crystal; symmetry; case; theory; remark; substitution energy [eV]
Li4Zn4AsP3; P-43m, cubic; Zn-site Al, substituted fraction x = 1/8; PET-MAD-S 1.6 (machine-learned potential); -; 0.23
TiMoAl4; Amm2; Ga substituting for Al (site 3 of 4), 1 in 24; r2SCAN meta-GGA; -; 0.13
MgAl2O4; Imma, orthorhombic; Al-site Si (6-fold site), substituted fraction x = 1/8; DFT (PBE); -; 4.22
Ge5Si7; P3m1; Ga substituting for Si (site 6 of 7), 1 in 21; DFT (PBE); -; 0.25
alpha-ThSi2-type LaSi2; -; Si-site In, substituted fraction x = 1/20; r2SCAN meta-GGA; -; 0.45
Al2GaN3; I4/mmm, tetragonal; N-site C (next to 2 Al and 4 Ga), substituted fraction x = 1/15; RPBE; doubtful: it includes the strain energy of another functional's geometry; 3.11
MgZnO2; Pmc21; Y substituting for Mg, 1 in 8; r2SCAN+D3(BJ)-ATM; doubtful; -0.27
Cd3S2Se; P3m1, trigonal; Se-site Br (site 1 of 2), substituted fraction x = 1/6; PET-MAD-S 1.6 (machine-learned potential); -; 0.00
GeSi4C; Cm, monoclinic; C-site B, substituted fraction x = 1/6; DFT (PBE); -; -0.59
CrH2; Fm-3m, cubic; Cr-site Sn, substituted fraction x = 1/8; revTPSS; "not the ground state; doubtful: it includes the strain energy of another functional's geometry"; 1.09
Si4C3Ge; Amm2, orthorhombic; Ge-site Sn, substituted fraction x = 1/4; r2SCAN meta-GGA; -; 2.33
Hf2TiSe6; P-3m1, trigonal; Ti-site Sc, substituted fraction x = 1/4; DFT (PBE); doubtful: it includes the strain energy of another functional's geometry; -0.80
Ba2CuHgS4; P4/mmm, tetragonal; Hg-site Ga, substituted fraction x = 1/4; PBE+D3(BJ); doubtful: it includes the strain energy of another functional's geometry; 0.28
SnSi5C6; R3, rhombohedral; C-site B (site 4 of 4), substituted fraction x = 1/12; MS2; doubtful: it includes the strain energy of another functional's geometry; 1.58
Ta2WMoP4; Amm2; As substituting for P (next to 1 Mo, 4 Ta and 1 W), 1 in 12; DFT (PBEsol); -; 1.03
CoNi3Si8; Pm-3m, cubic; Si-site Al, substituted fraction x = 1/16; PET-OMAD-S (machine-learned potential); -; -0.34